hydrolysis of B-N in B(OH)2-NHBH2 (boron nitride cluster model) in aqueous solution, pure water, 3 explicit water molecules added, via the associative pathway by LC-ωPBE-D3(BJ)/SMD//B3LYP-D4 (remark: this method missed its lab check) → G_rel of the reactant complex (RC) at 25 °C, with the infinitely separated reactants set to zero 17.6 kJ mol⁻¹, ΔG(TS2, 3 H transfers) vs. separated reactants at 25 °C 93.5 kJ mol⁻¹, Gibbs energy ΔG of the 2nd intermediate (addition complex) relative to the infinitely separated reactants at 25 °C 63.5 kJ mol⁻¹, ΔGPC relative to isolated reactants (T = 25 °C) -14.0 kJ mol⁻¹
single Mo adatom on Co(0001) with Bi in a quarter of its top layer by RPBE (remark: not checked against measurements; the adatom is metastable, as it's lower once it enters or rearranges the surface; a lower route may have been missed; the added element's arrangement is assumed) → energy barrier for the exchange mechanism with a surface atom 0.615 eV